{"compound": "monoclinic ordered Sc2Te2.5Se0.5", "space_group": "C2/m", "method": "r2SCAN+rVV10", "elongation of the Wulff polyhedron": 1.15, "equilibrium crystal shape (ECS) flatness": 1.05, "dominant facet family's share of the equilibrium crystal shape (ECS) area [%]": 30, "mean specific surface energy of the Wulff polyhedron [J m⁻²]": 0.47, "E_form (5 nm NP) [eV atom⁻¹]": -1.330, "Wulff crystal sphericity": 0.90}
{"compound": "monoclinic NaLi2Sr8Cu2Si4Cl5", "space_group": "P2/m", "method": "r2SCAN+rVV10", "elongation of the Wulff polyhedron": 1.01, "equilibrium crystal shape (ECS) flatness": 1.85, "dominant facet family's share of the equilibrium crystal shape (ECS) area [%]": 40, "mean specific surface energy of the Wulff polyhedron [J m⁻²]": 0.60, "E_form (5 nm NP) [eV atom⁻¹]": -1.133, "Wulff crystal sphericity": 0.86}
{"compound": "cubic Y6In2O", "space_group": "Fm-3m", "method": "r2SCAN", "elongation of the Wulff polyhedron": 1, "equilibrium crystal shape (ECS) flatness": 1, "dominant facet family's share of the equilibrium crystal shape (ECS) area [%]": 71, "mean specific surface energy of the Wulff polyhedron [J m⁻²]": 0.93, "E_form (5 nm NP) [eV atom⁻¹]": -0.799, "Wulff crystal sphericity": 0.92}
{"compound": "orthorhombic Ca3NiP2", "space_group": "Pnma", "method": "r2SCAN+rVV10", "elongation of the Wulff polyhedron": 1.22, "equilibrium crystal shape (ECS) flatness": 1.11, "dominant facet family's share of the equilibrium crystal shape (ECS) area [%]": 52, "mean specific surface energy of the Wulff polyhedron [J m⁻²]": 0.88, "E_form (5 nm NP) [eV atom⁻¹]": -0.927, "Wulff crystal sphericity": 0.90}
{"compound": "trigonal Sc3Hf3Hg2PbB8N", "space_group": "P31m", "method": "r2SCAN", "elongation of the Wulff polyhedron": 1, "equilibrium crystal shape (ECS) flatness": 7.66, "dominant facet family's share of the equilibrium crystal shape (ECS) area [%]": 80, "mean specific surface energy of the Wulff polyhedron [J m⁻²]": 0.60, "E_form (5 nm NP) [eV atom⁻¹]": -0.807, "Wulff crystal sphericity": 0.51}
{"compound": "ZrSn3O8", "space_group": "P-421m", "method": "r2SCAN", "elongation of the Wulff polyhedron": 1.32, "equilibrium crystal shape (ECS) flatness": 1, "dominant facet family's share of the equilibrium crystal shape (ECS) area [%]": 44, "mean specific surface energy of the Wulff polyhedron [J m⁻²]": 1.41, "E_form (5 nm NP) [eV atom⁻¹]": -2.162, "Wulff crystal sphericity": 0.92}
{"compound": "monoclinic Sc7C5", "space_group": "C2/m", "method": "r2SCAN+rVV10", "remark": "with most of the surface rearranged", "elongation of the Wulff polyhedron": 1.16, "equilibrium crystal shape (ECS) flatness": 1.29, "dominant facet family's share of the equilibrium crystal shape (ECS) area [%]": 31, "mean specific surface energy of the Wulff polyhedron [J m⁻²]": 1.41, "E_form (5 nm NP) [eV atom⁻¹]": -0.405, "Wulff crystal sphericity": 0.89}
{"compound": "hexagonal Hf3GaC2", "space_group": "P6_3/mmc", "method": "r2SCAN", "elongation of the Wulff polyhedron": 1, "equilibrium crystal shape (ECS) flatness": 1.09, "dominant facet family's share of the equilibrium crystal shape (ECS) area [%]": 41, "mean specific surface energy of the Wulff polyhedron [J m⁻²]": 2.44, "E_form (5 nm NP) [eV atom⁻¹]": -0.653, "Wulff crystal sphericity": 0.94}
{"compound": "orthorhombic SnIrO4", "space_group": "Cmmm", "method": "r2SCAN", "elongation of the Wulff polyhedron": 1.03, "equilibrium crystal shape (ECS) flatness": 1.42, "dominant facet family's share of the equilibrium crystal shape (ECS) area [%]": 30, "mean specific surface energy of the Wulff polyhedron [J m⁻²]": 1.63, "E_form (5 nm NP) [eV atom⁻¹]": -1.163, "Wulff crystal sphericity": 0.92}
{"compound": "orthorhombic MnNi5", "space_group": "Cmmm", "method": "r2SCAN", "elongation of the Wulff polyhedron": 1.02, "equilibrium crystal shape (ECS) flatness": 1.01, "mean specific surface energy of the Wulff polyhedron [J m⁻²]": 2.28, "E_form (5 nm NP) [eV atom⁻¹]": 0.072, "Wulff crystal sphericity": 0.94}
{"compound": "cubic Sc3SbTe3", "space_group": "I4_132", "method": "r2SCAN+rVV10", "elongation of the Wulff polyhedron": 1, "equilibrium crystal shape (ECS) flatness": 1, "mean specific surface energy of the Wulff polyhedron [J m⁻²]": 0.61, "E_form (5 nm NP) [eV atom⁻¹]": -1.203, "Wulff crystal sphericity": 0.92}
{"compound": "rhombohedral Rb2Co3Ni6In6Sn5", "space_group": "R3m", "method": "r2SCAN+rVV10", "elongation of the Wulff polyhedron": 1, "equilibrium crystal shape (ECS) flatness": 2.17, "dominant facet family's share of the equilibrium crystal shape (ECS) area [%]": 45, "mean specific surface energy of the Wulff polyhedron [J m⁻²]": 0.64, "E_form (5 nm NP) [eV atom⁻¹]": 0.010, "Wulff crystal sphericity": 0.83}
{"compound": "tetragonal La4Ga2O", "space_group": "I4/mmm", "method": "r2SCAN+rVV10", "elongation of the Wulff polyhedron": 1, "equilibrium crystal shape (ECS) flatness": 1.07, "dominant facet family's share of the equilibrium crystal shape (ECS) area [%]": 26, "mean specific surface energy of the Wulff polyhedron [J m⁻²]": 0.93, "E_form (5 nm NP) [eV atom⁻¹]": -1.040, "Wulff crystal sphericity": 0.96}
{"compound": "monoclinic ordered Cs0.5Li0.5BC7", "space_group": "P2/m", "method": "r2SCAN", "elongation of the Wulff polyhedron": 1.04, "equilibrium crystal shape (ECS) flatness": 8.6, "dominant facet family's share of the equilibrium crystal shape (ECS) area [%]": 81, "mean specific surface energy of the Wulff polyhedron [J m⁻²]": 0.73, "Wulff crystal sphericity": 0.47}
{"compound": "orthorhombic Y2InN", "space_group": "Cmcm", "method": "r2SCAN", "elongation of the Wulff polyhedron": 1.01, "equilibrium crystal shape (ECS) flatness": 1.04, "dominant facet family's share of the equilibrium crystal shape (ECS) area [%]": 39, "mean specific surface energy of the Wulff polyhedron [J m⁻²]": 1.12, "E_form (5 nm NP) [eV atom⁻¹]": -1.035, "Wulff crystal sphericity": 0.92}
{"compound": "cubic AlTi7N8", "space_group": "Fm-3m", "method": "r2SCAN", "elongation of the Wulff polyhedron": 1, "equilibrium crystal shape (ECS) flatness": 1, "dominant facet family's share of the equilibrium crystal shape (ECS) area [%]": 100, "mean specific surface energy of the Wulff polyhedron [J m⁻²]": 1.50, "E_form (5 nm NP) [eV atom⁻¹]": -1.702}
{"compound": "hexagonal YRu6As4", "space_group": "P-6m2", "method": "r2SCAN", "elongation of the Wulff polyhedron": 1, "equilibrium crystal shape (ECS) flatness": 1.05, "mean specific surface energy of the Wulff polyhedron [J m⁻²]": 1.83, "E_form (5 nm NP) [eV atom⁻¹]": -0.279, "Wulff crystal sphericity": 0.97}
{"compound": "tetragonal Fe6CoAl", "space_group": "P4/mmm", "method": "r2SCAN", "elongation of the Wulff polyhedron": 1, "equilibrium crystal shape (ECS) flatness": 1.06, "mean specific surface energy of the Wulff polyhedron [J m⁻²]": 2.47, "E_form (5 nm NP) [eV atom⁻¹]": 0.088, "Wulff crystal sphericity": 0.97, "relative area of the {001} form in the equilibrium morphology [%]": 9}
{"compound": "hexagonal Sc3N2S", "space_group": "P6_3/mmc", "method": "r2SCAN", "elongation of the Wulff polyhedron": 1.19, "equilibrium crystal shape (ECS) flatness": 1, "dominant facet family's share of the equilibrium crystal shape (ECS) area [%]": 35, "mean specific surface energy of the Wulff polyhedron [J m⁻²]": 1.62, "E_form (5 nm NP) [eV atom⁻¹]": -1.971, "Wulff crystal sphericity": 0.96}
{"compound": "orthorhombic NaIn2Ga", "space_group": "Pnma", "method": "r2SCAN+rVV10", "elongation of the Wulff polyhedron": 1.06, "equilibrium crystal shape (ECS) flatness": 1.03, "dominant facet family's share of the equilibrium crystal shape (ECS) area [%]": 28, "mean specific surface energy of the Wulff polyhedron [J m⁻²]": 0.58, "E_form (5 nm NP) [eV atom⁻¹]": -0.057, "Wulff crystal sphericity": 0.95}
{"compound": "trigonal Mg2VO3", "space_group": "P-3m1", "method": "r2SCAN+U", "elongation of the Wulff polyhedron": 1.02, "equilibrium crystal shape (ECS) flatness": 1, "dominant facet family's share of the equilibrium crystal shape (ECS) area [%]": 100, "mean specific surface energy of the Wulff polyhedron [J m⁻²]": 1.19, "E_form (5 nm NP) [eV atom⁻¹]": -2.638, "Wulff crystal sphericity": 0.81}
{"compound": "hexagonal Hf3Pb2C2", "space_group": "P-6m2", "method": "r2SCAN", "elongation of the Wulff polyhedron": 1, "equilibrium crystal shape (ECS) flatness": 4.35, "dominant facet family's share of the equilibrium crystal shape (ECS) area [%]": 70, "mean specific surface energy of the Wulff polyhedron [J m⁻²]": 0.67, "E_form (5 nm NP) [eV atom⁻¹]": -0.590, "Wulff crystal sphericity": 0.63}
{"compound": "tetragonal LiPt3", "space_group": "I4/mmm", "method": "r2SCAN", "elongation of the Wulff polyhedron": 1.2, "equilibrium crystal shape (ECS) flatness": 1, "dominant facet family's share of the equilibrium crystal shape (ECS) area [%]": 45, "mean specific surface energy of the Wulff polyhedron [J m⁻²]": 1.40, "E_form (5 nm NP) [eV atom⁻¹]": -0.179, "Wulff crystal sphericity": 0.93}
{"compound": "orthorhombic HfZr2CTe", "space_group": "Pnma", "method": "r2SCAN", "remark": "with most of the surface rearranged", "elongation of the Wulff polyhedron": 1.19, "equilibrium crystal shape (ECS) flatness": 2.19, "dominant facet family's share of the equilibrium crystal shape (ECS) area [%]": 46, "mean specific surface energy of the Wulff polyhedron [J m⁻²]": 0.93, "E_form (5 nm NP) [eV atom⁻¹]": -0.555, "Wulff crystal sphericity": 0.82}
{"compound": "monoclinic CsNaLiSb", "space_group": "P2_1/m", "method": "r2SCAN+rVV10", "elongation of the Wulff polyhedron": 1.1, "equilibrium crystal shape (ECS) flatness": 1.11, "dominant facet family's share of the equilibrium crystal shape (ECS) area [%]": 17, "mean specific surface energy of the Wulff polyhedron [J m⁻²]": 0.33, "E_form (5 nm NP) [eV atom⁻¹]": -0.529, "Wulff crystal sphericity": 0.94}
{"compound": "hexagonal Ta4GaC3", "space_group": "P6_3/mmc", "method": "r2SCAN", "elongation of the Wulff polyhedron": 1.09, "equilibrium crystal shape (ECS) flatness": 1, "dominant facet family's share of the equilibrium crystal shape (ECS) area [%]": 38, "mean specific surface energy of the Wulff polyhedron [J m⁻²]": 2.44, "E_form (5 nm NP) [eV atom⁻¹]": -0.413, "Wulff crystal sphericity": 0.94}
{"compound": "tetragonal VNi", "space_group": "P4/mmm", "method": "r2SCAN", "elongation of the Wulff polyhedron": 1.03, "equilibrium crystal shape (ECS) flatness": 1, "dominant facet family's share of the equilibrium crystal shape (ECS) area [%]": 35, "mean specific surface energy of the Wulff polyhedron [J m⁻²]": 2.91, "E_form (5 nm NP) [eV atom⁻¹]": 0.080, "Wulff crystal sphericity": 0.96}
{"compound": "monoclinic ordered Cs0.5Na0.5Sr3Nb8O16", "space_group": "Pm", "method": "r2SCAN", "elongation of the Wulff polyhedron": 1.02, "equilibrium crystal shape (ECS) flatness": 4.2, "dominant facet family's share of the equilibrium crystal shape (ECS) area [%]": 69, "mean specific surface energy of the Wulff polyhedron [J m⁻²]": 0.69, "E_form (5 nm NP) [eV atom⁻¹]": -2.690, "Wulff crystal sphericity": 0.64}
{"compound": "hexagonal CaCuBi", "space_group": "P6_3/mmc", "method": "r2SCAN+rVV10", "elongation of the Wulff polyhedron": 1, "equilibrium crystal shape (ECS) flatness": 1.11, "mean specific surface energy of the Wulff polyhedron [J m⁻²]": 0.84, "E_form (5 nm NP) [eV atom⁻¹]": -0.412, "Wulff crystal sphericity": 0.95}
{"compound": "hexagonal molybdenum phosphide", "method": "r2SCAN", "elongation of the Wulff polyhedron": 1.01, "equilibrium crystal shape (ECS) flatness": 1, "mean specific surface energy of the Wulff polyhedron [J m⁻²]": 2.19, "E_form (5 nm NP) [eV atom⁻¹]": -0.459, "Wulff crystal sphericity": 0.95}
{"compound": "monoclinic RbNb4O10", "space_group": "C2/m", "method": "r2SCAN", "elongation of the Wulff polyhedron": 1.01, "equilibrium crystal shape (ECS) flatness": 1.61, "dominant facet family's share of the equilibrium crystal shape (ECS) area [%]": 39, "mean specific surface energy of the Wulff polyhedron [J m⁻²]": 0.40, "E_form (5 nm NP) [eV atom⁻¹]": -2.708, "Wulff crystal sphericity": 0.83}
{"compound": "rhombohedral Sc18GeTe28", "space_group": "R3", "method": "r2SCAN+rVV10", "elongation of the Wulff polyhedron": 1}